DFT results

a-InGaZnO₄ at a low density of 4.75 g/cm³, O atom (bonded to 1 In, 1 Ga and 1 Zn; 3.09 Å from the defect) at interstitial H (charge -1; as H on metal; nearest metals Ga at 1.6 Å, In at 2.6 Å, Zn at 2.7 Å, In at 3.4 Å and Ga at 3.6 Å) | DFT-r2SCAN (remark: not checked against measurements; a learned potential made the glass; usually not the lowest form at this charge; without the cell's charged background, about 0.2 eV higher per unit of positive charge; with the core hole its sign may differ) | initial-state O 1s core-level binding energy shift relative to the O average in the defect-free film -0.25 eV | O 1s binding energy shift in the initial-state approximation, relative to the same atom without the defect -0.11 eV